{"formula": "amorphous La50Ta26Nb24 oxide", "xc": "r2SCAN with HSE06's shift", "remark": "a learned potential made the glass", "calculated Eg (Tauc) [eV]": 4.65, "index of refraction (n) for 633 nm light": 2.087}
{"formula": "amorphous As20Ge14Se66", "xc": "r2SCAN+rVV10", "remark": "a learned potential made the glass", "density ρ [g/cc]": 4.209, "Young's modulus (Y) [GPa]": 13.1, "average number of nearest neighbors per atom": 2.50, "average nearest-neighbor bond length [Å]": 2.402, "E_form [eV per atom]": -0.103}
{"formula": "amorphous Si57Al43 oxynitride with 54% N", "xc": "r2SCAN with HSE06's shift", "remark": "a learned potential made the glass", "calculated Eg (Tauc) [eV]": 5.02, "index of refraction (n) for 633 nm light": 1.839}
{"formula": "amorphous Si0.63Al0.37O1.004N0.541", "xc": "r2SCAN+rVV10", "remark": "a learned potential made the glass", "density ρ [g/cc]": 2.823, "Young's modulus (Y) [GPa]": 150, "average cation coordination": 4.10, "average nearest-neighbor bond length [Å]": 1.737, "E_form [eV per atom]": -2.30}